C6H4CuN6O4 in C2/m, no. 12 by r2SCAN+rVV10 shifted to the HSE06 gap => direct absorption onset at α = 1 μm⁻¹ 3.72 eV, calculated absorption onset relative to the band gap 0.03 eV, direct absorption onset at α = 10 μm⁻¹ 3.72 eV, α_dir(589 nm) 0.00 per μm, ideal solar cell efficiency for a 0.5 μm thick absorber with direct absorption only 0.4 %
CsPO2N2H4 in P43212, no. 96 by r2SCAN shifted to the HSE06 gap => direct absorption onset at α = 1 μm⁻¹ 7.08 eV, calculated absorption onset relative to the band gap 0.72 eV, direct absorption onset at α = 10 μm⁻¹ 8.07 eV, α_dir(589 nm) 0.00 per μm, ideal solar cell efficiency for a 0.5 μm thick absorber with direct absorption only 0.0 %
ZnFe2O4 in R3m by r2SCAN+U shifted to the HSE06 gap => direct absorption onset at α = 1 μm⁻¹ 3.34 eV, calculated absorption onset relative to the band gap 0.62 eV, direct absorption onset at α = 10 μm⁻¹ 3.60 eV, α_dir(589 nm) 0.00 per μm, ideal solar cell efficiency for a 0.5 μm thick absorber with direct absorption only 1.7 %
InK4Cl5 in C2/m, no. 12 by r2SCAN+rVV10 shifted to the HSE06 gap => direct absorption onset at α = 1 μm⁻¹ 4.54 eV, calculated absorption onset relative to the band gap 0.07 eV, direct absorption onset at α = 10 μm⁻¹ 4.54 eV, α_dir(589 nm) 0.00 per μm, ideal solar cell efficiency for a 0.5 μm thick absorber with direct absorption only 0.0 %
AgLi3At4 in I-42m, no. 121 by r2SCAN+rVV10 shifted to the HSE06 gap => direct absorption onset at α = 1 μm⁻¹ 3.30 eV, calculated absorption onset relative to the band gap 0.02 eV, direct absorption onset at α = 10 μm⁻¹ 4.20 eV, α_dir(589 nm) 0.00 per μm, ideal solar cell efficiency for a 0.5 μm thick absorber with direct absorption only 2.2 %
FeCmTeO6 in P-31c, no. 163 by r2SCAN+U shifted to the HSE06 gap => direct absorption onset at α = 1 μm⁻¹ 3.88 eV, calculated absorption onset relative to the band gap 0.30 eV, direct absorption onset at α = 10 μm⁻¹ 4.13 eV, α_dir(589 nm) 0.00 per μm, ideal solar cell efficiency for a 0.5 μm thick absorber with direct absorption only 0.2 %
TlZrTaO6 in P42nm by r2SCAN shifted to the HSE06 gap => direct absorption onset at α = 1 μm⁻¹ 3.93 eV, calculated absorption onset relative to the band gap 0.60 eV, direct absorption onset at α = 10 μm⁻¹ 4.60 eV, α_dir(589 nm) 0.00 per μm, ideal solar cell efficiency for a 0.5 μm thick absorber with direct absorption only 0.2 %
C13H10F2N2O3 in P-1, no. 2 by r2SCAN+rVV10 shifted to the HSE06 gap => direct absorption onset at α = 1 μm⁻¹ 4.37 eV, calculated absorption onset relative to the band gap 0.05 eV, direct absorption onset at α = 10 μm⁻¹ 4.94 eV, α_dir(589 nm) 0.00 per μm, ideal solar cell efficiency for a 0.5 μm thick absorber with direct absorption only 0.0 %
ZrCs2Ge3O9 in P63/m, no. 176 by r2SCAN shifted to the HSE06 gap => direct absorption onset at α = 1 μm⁻¹ 6.12 eV, calculated absorption onset relative to the band gap 0.47 eV, direct absorption onset at α = 10 μm⁻¹ 6.68 eV, α_dir(589 nm) 0.00 per μm, ideal solar cell efficiency for a 0.5 μm thick absorber with direct absorption only 0.0 %
C5H6OS in P212121 by r2SCAN+rVV10 shifted to the HSE06 gap => direct absorption onset at α = 1 μm⁻¹ 4.56 eV, calculated absorption onset relative to the band gap 0.05 eV, direct absorption onset at α = 10 μm⁻¹ 4.60 eV, α_dir(589 nm) 0.00 per μm, ideal solar cell efficiency for a 0.5 μm thick absorber with direct absorption only 0.0 %
InScF6 in R-3, no. 148 by r2SCAN shifted to the HSE06 gap => direct absorption onset at α = 1 μm⁻¹ 8.70 eV, calculated absorption onset relative to the band gap 0.33 eV, direct absorption onset at α = 10 μm⁻¹ 8.94 eV, α_dir(589 nm) 0.00 per μm, ideal solar cell efficiency for a 0.5 μm thick absorber with direct absorption only 0.0 %
spodiosite-type Ca2AsO4Cl by r2SCAN shifted to the HSE06 gap => direct absorption onset at α = 1 μm⁻¹ 6.27 eV, calculated absorption onset relative to the band gap 0.50 eV, direct absorption onset at α = 10 μm⁻¹ 6.99 eV, α_dir(589 nm) 0.00 per μm, ideal solar cell efficiency for a 0.5 μm thick absorber with direct absorption only 0.0 %
AuCs4ICl2 in I4/mmm, no. 139 by r2SCAN+rVV10 shifted to the HSE06 gap => direct absorption onset at α = 1 μm⁻¹ 3.91 eV, calculated absorption onset relative to the band gap 0.00 eV, direct absorption onset at α = 10 μm⁻¹ 3.96 eV, α_dir(589 nm) 0.00 per μm, ideal solar cell efficiency for a 0.5 μm thick absorber with direct absorption only 0.1 %
AgScSe2O6 in Pnma, no. 62 by r2SCAN shifted to the HSE06 gap => direct absorption onset at α = 1 μm⁻¹ 5.47 eV, calculated absorption onset relative to the band gap 0.27 eV, direct absorption onset at α = 10 μm⁻¹ 5.65 eV, α_dir(589 nm) 0.00 per μm, ideal solar cell efficiency for a 0.5 μm thick absorber with direct absorption only 0.0 %
Sn3RbCl7 in C2/m, no. 12 by r2SCAN+rVV10 shifted to the HSE06 gap => direct absorption onset at α = 1 μm⁻¹ 3.41 eV, calculated absorption onset relative to the band gap 0.29 eV, direct absorption onset at α = 10 μm⁻¹ 3.54 eV, α_dir(589 nm) 0.00 per μm, ideal solar cell efficiency for a 0.5 μm thick absorber with direct absorption only 1.5 %
K4Ni(N3)6·2H2O in P-1, no. 2 by r2SCAN shifted to the HSE06 gap => direct absorption onset at α = 1 μm⁻¹ 4.47 eV, calculated absorption onset relative to the band gap 0.45 eV, direct absorption onset at α = 10 μm⁻¹ 4.75 eV, α_dir(589 nm) 0.00 per μm, ideal solar cell efficiency for a 0.5 μm thick absorber with direct absorption only 0.0 %